DFT results

monoclinic ZrO2 [P21/c], Al on Zr's site next to interstitial F, charge -1, spin 1/2, about C1 symmetry, nucleus: Zr with 7 O at 2.09 to 2.29 Å and 1 F at 2.15 Å, 2.21 Å from the atom with the most spin | r2SCAN on HSE06 geometries (remark: this charge is never the stable one) | quadrupole coupling eQVzz/h of ⁹¹Zr -26.6 MHz | net spin on the atom (in its Voronoi cell) -0.013 electrons